DFT results

Compound  System  Theory  Remark  Total energy with respect to the polar structure [meV per 4-atom cell]
monolayer of SnS-type Si₂STe whose upper sublayer holds Si and S and whose lower sublayer holds Si and Te  without the polar distortion, lattice held at that of the polar form  DFT (r2SCAN)  not checked against measurements; the gap closes away from the polar form, so it's sensitive to the k-mesh  1025.09
SnS-type monolayer SiGeS₂ with Si and S in the upper half and Ge and S in the lower half  polar shift along the rectangular-cell diagonal, fully relaxed  DFT (r2SCAN)  not checked against measurements; the gap closes away from the polar form, so it's sensitive to the k-mesh  318.69